DFT results

[r2SCAN+U] F₆InV (R3̄): quadrupole coupling size (V) = 10.3 MHz, highest NQR line (V) = 2.21 MHz, field gradient Vzz (F) = 10.9 ×10²¹ V/m², field gradient's asymmetry (F) = 0.13